| crystal | space group | functional | remark | E_form [eV per atom] |
|---|---|---|---|---|
| Al5 Ge1 Ni4 Ta2 | I4/mmm | PBEsol | - | -0.5 |
| AuPd2In | P4/mmm | OFR2 | - | -0.5 |
| Br3 I1 O1 Tl1 W1 | Cm | rVV10 | - | -1.1 |
| Al1 As1 Se1 Si1 | P3m1 | PBEsol+D3(BJ) | - | -0.3 |
| Ba1 Ir2 Ni1 | R-3m | PBEsol | - | -0.1 |
| baddeleyite-type NbNO | P2_1/c | MS1 | - | -1.8 |
| Pd2Cu2Zn | I4/mmm | r²SCAN-L | - | -0.3 |
| Ag1 In2 Zn1 | Amm2 | HSE06 | doubtful: it includes the strain energy of another functional's geometry | 0.0 |
| Al2 Ba1 S4 | Ama2 | r2SCAN | - | -1.7 |
| F6 K1 Rb1 Zn2 | Fm-3m | r2SCAN | - | -2.8 |
| Bi1 O5 V1 | C2/c | r2SCAN | - | -1.6 |
| Ba1 Cu2 Ga1 S4 | I-42m | PBEsol | - | -0.9 |